We ran r2SCAN meta-GGA on CaRuSb (P4/nmm) (elements: Ru and Sb) and found that its energy of the cheapest swap of Ru and Sb is 4.00 eV.